Compound, System, Theory, Remark, Transition level above valence band of bixbyite In2O3 (0/-1) [eV]
interstitial hydrogen close to the interface of amorphous Al2O3 with the (001) face of In2O3 in the bixbyite structure, "0.9 Å into the bixbyite In2O3 from interface 1, bonded to 1 O at charge +1, bonded to 1 Al + 1 In at charge -1", r²SCAN, one site in one model; a metastable level in HSE06; the same calculation in HSE06 missed its lab check, 1.25